DFT results

[a dielectric-dependent hybrid + spin-orbit coupling] junction between β-Al₀.₂₅In₀.₅Ga₁.₂₅O₃ and β-AlIn₀.₂₅Ga₀.₇₅O₃ on a (−201) β-Al₀.₂₅In₀.₂₅Ga₁.₅O₃ substrate (remark: this method failed a lab check: barrier for holes): valence band offset Ev(β-Al₀.₂₅In₀.₅Ga₁.₂₅O₃) − Ev(β-AlIn₀.₂₅Ga₀.₇₅O₃) = 0.371 eV
[HSE06 + spin-orbit coupling] junction between AlGaN (Al fraction 0.625) and GaN on a (10−10) Al₀.₆₂₅Ga₀.₃₇₅N substrate (remark: this method failed a lab check: barrier for holes): valence band offset Ev(Al₀.₆₂₅Ga₀.₃₇₅N) − Ev(GaN) = -0.552 eV
[a dielectric-dependent hybrid + spin-orbit coupling] junction between β-(In₀.₂₅Ga₀.₇₅)₂O₃ and β-Al₀.₇₅In₀.₂₅GaO₃ on a (010) β-In₀.₂₅Ga₁.₇₅O₃ substrate (remark: this method failed a lab check: barrier for holes): valence band offset Ev(β-(In0.25Ga0.75)2O3) − Ev(β-Al0.75In0.25GaO3) = -0.0130 eV
[HSE06 + spin-orbit coupling] junction between In₀.₆₂₅Al₀.₁₈₇₅Ga₀.₁₈₇₅As and In₀.₃₁₂₅Al₀.₆₈₇₅As₀.₈₇₅P₀.₁₂₅ on a (001) InP substrate: valence band offset Ev(In₀.₆₂₅Al₀.₁₈₇₅Ga₀.₁₈₇₅As) − Ev(In₀.₃₁₂₅Al₀.₆₈₇₅As₀.₈₇₅P₀.₁₂₅) = 0.226 eV, theoretical band gap of In₀.₆₂₅Al₀.₁₈₇₅Ga₀.₁₈₇₅As = 0.856 eV
[a dielectric-dependent hybrid + spin-orbit coupling] junction between β-(Al0.125Ga0.875)2O3 and β-(Al0.625Ga0.375)2O3 on a (−201) β-(Al0.125Ga0.875)2O3 substrate (remark: this method failed a lab check: barrier for holes): valence band offset Ev(β-(Al0.125Ga0.875)2O3) − Ev(β-(Al0.625Ga0.375)2O3) = 0.262 eV
[HSE06 + spin-orbit coupling] junction between In₀.₄₃₇₅Ga₀.₅₆₂₅P₀.₃₁₂₅Sb₀.₆₈₇₅ and InAsP (P fraction 0.9375) on a (001) GaSb substrate: valence band offset Ev(In₀.₄₃₇₅Ga₀.₅₆₂₅P₀.₃₁₂₅Sb₀.₆₈₇₅) − Ev(InAs₀.₀₆₂₅P₀.₉₃₇₅) = 0.635 eV, theoretical band gap of InAs₀.₀₆₂₅P₀.₉₃₇₅ = 0.901 eV
[HSE06 + spin-orbit coupling] junction between AlGaN (Al fraction 0.1875) and InAlN (In fraction 0.125) on a (0001) Al₀.₁₈₇₅Ga₀.₈₁₂₅N substrate (remark: this method failed a lab check: barrier for holes): valence band offset Ev(Al₀.₁₈₇₅Ga₀.₈₁₂₅N) − Ev(In₀.₁₂₅Al₀.₈₇₅N) = 0.339 eV
[HSE06 + spin-orbit coupling] junction between CdSeTe (Te fraction 0.6875) and InAs₀.₄₃₇₅P₀.₃₇₅Sb₀.₁₈₇₅ on a (110) CdSe₀.₆₈₇₅Te₀.₃₁₂₅ substrate: valence band offset Ev(CdSe₀.₃₁₂₅Te₀.₆₈₇₅) − Ev(InAs₀.₄₃₇₅P₀.₃₇₅Sb₀.₁₈₇₅) = -0.310 eV, theoretical band gap of CdSe₀.₃₁₂₅Te₀.₆₈₇₅ = 1.10 eV, theoretical band gap of InAs₀.₄₃₇₅P₀.₃₇₅Sb₀.₁₈₇₅ = 0.0867 eV
[a dielectric-dependent hybrid + spin-orbit coupling] junction between PbTiO₃ and SrSnO₃ on a (001) SrSnO₃ substrate: valence band offset Ev(PbTiO₃) − Ev(SrSnO₃) = 1.81 eV, theoretical band gap of PbTiO₃ = 2.29 eV, theoretical band gap of SrSnO₃ = 4.28 eV
[HSE06 + spin-orbit coupling] junction between In₀.₁₂₅Al₀.₇₅Ga₀.₁₂₅N and AlN on a (10−10) AlN substrate (remark: this method failed a lab check: barrier for holes): valence band offset Ev(In₀.₁₂₅Al₀.₇₅Ga₀.₁₂₅N) − Ev(AlN) = 0.477 eV
[a dielectric-dependent hybrid + spin-orbit coupling] junction between β-(Al0.25Ga0.75)2O3 and β-Al1.5In0.25Ga0.25O3 on a (−201) β-(Al0.25Ga0.75)2O3 substrate (remark: this method failed a lab check: barrier for holes): valence band offset Ev(β-(Al0.25Ga0.75)2O3) − Ev(β-Al1.5In0.25Ga0.25O3) = 0.112 eV
[a dielectric-dependent hybrid + spin-orbit coupling] junction between NaNb₀.₇₅Sb₀.₂₅O₃ and BaTiO₃ on a (001) SrTiO₃ substrate: valence band offset Ev(NaNb₀.₇₅Sb₀.₂₅O₃) − Ev(BaTiO₃) = -0.618 eV, theoretical band gap of NaNb₀.₇₅Sb₀.₂₅O₃ = 3.75 eV, theoretical band gap of BaTiO₃ = 3.20 eV
[a dielectric-dependent hybrid + spin-orbit coupling] junction between Sr₀.₅Pb₀.₅GeO₃ and NaSbO₃ on a (001) CaTiO₃ substrate: valence band offset Ev(Sr₀.₅Pb₀.₅GeO₃) − Ev(NaSbO₃) = 1.93 eV, theoretical band gap of Sr₀.₅Pb₀.₅GeO₃ = 1.28 eV, theoretical band gap of NaSbO₃ = 3.93 eV
[a dielectric-dependent hybrid + spin-orbit coupling] junction between NaSbO₃ and BiAlO₃ on a (001) La₀.₅Y₀.₅AlO₃ substrate: valence band offset Ev(NaSbO₃) − Ev(BiAlO₃) = -1.87 eV, theoretical band gap of NaSbO₃ = 4.31 eV, theoretical band gap of BiAlO₃ = 3.20 eV
[HSE06 + spin-orbit coupling] junction between AlAsSb (Sb fraction 0.625) and ZnTe on a (110) ZnTe substrate: valence band offset Ev(AlAs₀.₃₇₅Sb₀.₆₂₅) − Ev(ZnTe) = 0.281 eV, theoretical band gap of AlAs₀.₃₇₅Sb₀.₆₂₅ = 1.47 eV, theoretical band gap of ZnTe = 1.99 eV
[HSE06 + spin-orbit coupling] junction between In₀.₁₂₅Al₀.₃₁₂₅Ga₀.₅₆₂₅N and AlN on a (0001) GaN substrate (remark: this method failed a lab check: barrier for holes): valence band offset Ev(In₀.₁₂₅Al₀.₃₁₂₅Ga₀.₅₆₂₅N) − Ev(AlN) = 0.474 eV